Calculated properties

According to rev-vdW-DF2//r2SCAN+rVV10, the reaction HfCl4 → HfCl3* + Cl* at a full inhibitor layer of aniline (bound by aniline → C6H6N* + ½ H2; 3.9 per nm²) on bare Cu(100) slab (in-plane cell area 1.01 nm²) (remark: not checked against measurements; the inhibitors move aside, over an unknown barrier; the top may be a constrained point on the way into the layer) has a transition-state energy (relative to the separated reactants) of 0.30 eV, an activation barrier (from the adsorbed state) of 0.83 eV and a shift of the transition-state energy by the inhibitor (inhibited less uninhibited surface, each at its best site) of 1.11 eV.

At the PBEsol (partly with r2SCAN force constants) + T-matrix and Boltzmann transport level, the point defect S_N in β-trisilicon tetranitride (N 2c site on the threefold axis, +1 charge state, free-carrier scattering neglected, defect concentration 1 × 10²⁰ cm⁻³, directionally averaged) (remark: the same calculation in r2SCAN missed its lab check on dopants that give free carriers; the defect's scattering is probably a little low; this method makes the pure crystal's conductivity far too high) shows a lattice thermal conductivity at 300 K (with only the defect's force-constant change) of 115 W/(m K).

At the HSE06 (partly with r2SCAN force constants) + T-matrix and Boltzmann transport level, the point defect B_Be in wurtzite beryllium monoxide (q = +1, n_def = 1 × 10²⁰ cm⁻³, no scattering by free carriers) (remark: the same calculation in r2SCAN missed its lab check on dopants that give free carriers; the defect's scattering is probably a little low) shows a lattice thermal conductivity at 300 K (perpendicular to c) of 277 W/(m K) and a lattice thermal conductivity at 300 K (along c) of 271 W/(m K).

According to harmonic transition-state theory on optB88-vdW//rev-vdW-DF2, the reaction Rh(C2H4)2(acac)* → Rh(CH3C(O)CHC(CH2)O)(C2H4)2* + H* on Rh(111) precovered with 23.5 B per nm² (1.57 nm² cell, acac: acetylacetonate) (remark: the same calculation in rev-vdW-DF2 missed its lab check on clean surfaces' barriers; the surface itself rearranges; the layer rearranges into a lower form than its reference; the layer has a lower arrangement that the search missed; the search may have missed a lower arrangement of the layer) has a log10 of the backward rate constant in s⁻¹ (300 °C, per site at unit coverages) of -13.5.

At the harmonic transition-state theory on optB88-vdW//rev-vdW-DF2 level, the reaction SiF4* → SiF3* + F* on Ru(0001) (remark: the same calculation in rev-vdW-DF2 missed its lab check on barriers; DFT didn't follow the whole path) shows a log10 of the forward rate constant in s⁻¹ (200 °C) of 5.1, a log10 of the forward rate constant in s⁻¹ (300 °C) of 6.3, a log10 of the forward rate constant in s⁻¹ (400 °C) of 7.1, a log10 of the backward rate constant in s⁻¹ (300 °C, per site at unit coverages) of 7.2 and a log10 of the reaction probability per collision from the gas (300 °C) of -6.2.

According to HSE06-D3(BJ)//r2SCAN+rVV10, the reaction O-H* + Ru(tmm)(CO)3 → O-Ru(CO)3(tmm·H)* (Ru(tmm)(CO)3 = tricarbonyl(trimethylenemethane)ruthenium) at a full inhibitor layer of benzotriazole (bound by benzotriazole + OH* → C6H4N3* + H2O; 2.1 per nm²) on a-SiO₂ slab with 4.1 surface OH per nm² (in-plane cell area 1.45 nm²) (remark: not checked against measurements; one patch of a glass that a learned potential made; the slab has a lower form) has a transition-state energy (relative to the separated reactants) of 0.73 eV, an activation barrier (from the adsorbed state) of 1.57 eV, a shift of the transition-state energy by the inhibitor (inhibited less uninhibited surface, each at its best site) of 0.61 eV and a reaction energy (from the separated reactants to the adsorbed products) of -0.64 eV.

According to HSE06 on r2SCAN+rVV10 geometries, GaN with dual cation substitution by Mg (12.5%) and Hf (12.5%) in the layered-hexagonal (h-BN-type) phase, layers held planar (zero stress, one Ga₃₆Mg₆Hf₆N₄₈ special quasirandom structure (SQS)) (remark: not checked against measurements) has a highest filled level relative to the wurtzite phase's (aligned at the anions) of 0.44 eV and a lowest empty level relative to the wurtzite phase's (aligned at the anions) of 0.08 eV.

According to r2SCAN+rVV10, initially unpassivated aluminum (111) surface with fluorine adsorbed to an areal density of 7.3 atoms/nm² (0.83 nm² slab cell) (remark: a rebuilt layer, which a real surface needn't reach) has a mean Bader charge before the modification (lifted surface Al bonded to 3 F of the added atoms) of 0.01 e, a mean Bader charge after the modification (lifted surface Al bonded to 3 F of the added atoms) of 1.42 e, a mean length of the intact back bonds to Al before the modification (lifted surface Al bonded to 3 F of the added atoms) of 2.820 Å and a mean length of the intact back bonds to Al after the modification (lifted surface Al bonded to 3 F of the added atoms) of 2.580 Å.

According to r2SCAN+rVV10, polar Pca2₁ Hf₀.₅Zr₀.₅O₂ containing La on 6.25% of cation sites together with compensating O-site vacancies on 1.56% of O sites ((111) film with εxx = εyy = -3% in the film plane, one Hf₁₅Zr₁₅La₂O₆₃ SQS supercell, homogeneous reversal via space group Pbcm, O atoms traversing the cation planes) has a volume per cation site (at the transition state) of 32.63 Å³ and a calculated band gap (at the transition state) of 3.82 eV.

According to harmonic transition-state theory on rev-vdW-DF2, Al(CH₃)₂ClI* → Al(CH₃)ClI* + CH₃* on Al-terminated Al₃Ti(110) (remark: this method missed its lab check on barriers; further bonds break past the saddle) has a log10 of the forward rate constant in s⁻¹ (200 °C) of 1.8, a log10 of the forward rate constant in s⁻¹ (300 °C) of 3.8, a log10 of the forward rate constant in s⁻¹ (400 °C) of 5.3 and a log10 of the backward rate constant in s⁻¹ (300 °C, per site at unit coverages) of 0.3.

At the ωB97M-V//ωB97X-D3(BJ) level, gaseous InHPh (name: hydrido(phenyl)indium) (remark: not checked against measurements) shows an adiabatic electron affinity of 1.60 eV.

At the ωB97M(2)//PBE0-D3(BJ) level, the gas-phase reaction TiCl3(NEt2) → TiCl3(NHEt) + C2H4 (remark: not checked against measurements) shows a reaction enthalpy at 298 K of 93.9 kJ/mol.

According to one-shot HSE06 on r2SCAN+rVV10 orbitals and geometries, a c-ZrO₂ (111) slab in vacuum (Fm-3m, 5 cation layers) (surface loading of 2 H₂O for every 45 Å² of each face) (remark: the same calculation in r2SCAN+rVV10 missed its lab check; the film left that phase as it relaxed, and what it became depends on the search; the bare film was held to its symmetry) has an energy change from the bare film (per H2O taken up, negative if favorable) of -1.342 eV.

According to r2SCAN+rVV10, the reaction F* + H* → HF(g) (recombinative desorption) at neighbouring atoms of two dimers in one row (Si-F and Si-H) on (001)-(2×1) surface of Si, clean away from the reaction site (in-plane supercell area 2.36 nm²) (remark: not checked against measurements) has a reaction energy (to the separated products) of 3.01 eV, a reaction energy (to the adsorbed products, before desorption) of 2.83 eV and a desorption energy of the gaseous product of 0.18 eV.

At the ωB97M-V//r2SCAN+rVV10 level, NH₃ adsorbed on tetragonal SrTiO₃(001) with a hydroxylated SrO termination carrying 3.3 OH shared between two Sr atoms and 3.3 lattice OH per square nanometre (molecular adsorbate, areal density 0.83 nm⁻²) (remark: not checked against measurements; the real surface's reconstruction is left out; the surface is metastable, as it has a lower form) shows an adsorption energy (negative if bound) of -0.67 eV.

At the scalar-relativistic CCSD(T) level, a neutral B atom interacting with a neutral Hf atom in vacuum (lowest-energy electronic solution found, head-on encounter, energy as ECM) (remark: not checked against measurements; lacks spin-orbit coupling, which matters here) shows a distance of closest approach (at 3 eV) of 1.459 Å, a distance of closest approach (at 30 eV) of 1.052 Å, a distance of closest approach (at 100 eV) of 0.818 Å and a distance of closest approach (at 300 eV) of 0.609 Å.

At the ωB97M-V without VV10//ωB97X-D3(BJ) level, gaseous Ta(NEt2) (name: (diethylamido)tantalum) shows a dipole moment of 1.69 D.

At the RPBE//rev-vdW-DF2 level, *Mo(CO)₆ → *Mo(CO)₅ + *CO on the Si-terminated (112) facet of tetragonal-phase MoSi₂ shows an energy of the transition state relative to the gas-phase reactant of 1.83 eV.

According to r2SCAN, an In atom (bonded to 6 O at 2.08 to 2.31 Å) in In-Ga-Zn oxide (amorphous, 2:1:2 metal atomic ratio) (defect-free, melt-quenched sample 3) (remark: such values missed their lab check, which had only other elements; a learned potential made the glass) has a quadrupole coupling C_Q of ¹¹⁵In of 120 MHz and a field-gradient asymmetry η of 0.19.

At the LAK on r2SCAN geometries level, an O atom (bonded to 4 Zn; 2.65 Å from the defect) at interstitial H (charge +1; as a hydroxyl; nearest metals Zn at 2.3 Å, Zn at 2.4 Å, Zn at 2.4 Å, Zn at 2.6 Å and Zn at 2.6 Å) in a-InZnO (In:Zn = 1:3) (remark: such values missed their lab check; a learned potential made the glass) shows a quadrupole coupling C_Q of ¹⁷O of 3.79 MHz.

According to rev-vdW-DF2//r2SCAN+rVV10, Ta(NMe2)5 adsorbed on bare amorphous InGaZnO4 (coverage 0.86 per nm², intact) (remark: not checked against measurements; partly dissociated, with a bond stretched by over 18%; one small patch, and a learned potential made the glass; at best metastable, as a reacted form is lower in r2SCAN+rVV10; a bond of the surface opens) has an adsorption energy (negative if bound) of -2.94 eV.

According to rev-vdW-DF2, MoCl adsorbed on Si-precovered Mo(110) with 14.3 Si atoms per nm² (slab cell with a surface area of 1.12 nm²) (remark: the surface itself rearranges) has a net Bader charge on the adsorbate of -0.03 e, a work function change on adsorption of 0.38 eV and a highest harmonic wavenumber of the adsorbate of 330 cm-1.

According to PBEsol on r2SCAN geometries, cobalt on the aluminum sublattice at an SISF on (111) in cubic Al₃Sc (scandium trialuminide) [Pm3̄m] (displacement vector 1/3[1̄1̄2]) (remark: not checked against measurements; this method finds another magnetic state) has a segregation energy (on the site nearest the fault plane, negative if bound) of -0.292 eV.

According to r2SCAN + T-matrix and Boltzmann transport, the point defect W_Hf in monoclinic hafnium(IV) oxide [P2₁/c] (charge state +2, free-carrier scattering neglected, defect concentration 1 × 10²⁰ cm⁻³, directionally averaged) (remark: this method missed its lab check on dopants that give free carriers; the defect's scattering is probably a little low; the change in the bonds probably reaches beyond the atoms calculated; the host's anharmonic force constants fit less well than usual) has a lattice thermal conductivity at 300 K (free paths limited by boundaries to 20 nm) of 5.03 W/(m K), a lattice thermal conductivity at 300 K (free paths limited by boundaries to 100 nm) of 7.75 W/(m K) and a lattice thermal conductivity at 300 K (free paths limited by boundaries to 1000 nm) of 10.7 W/(m K).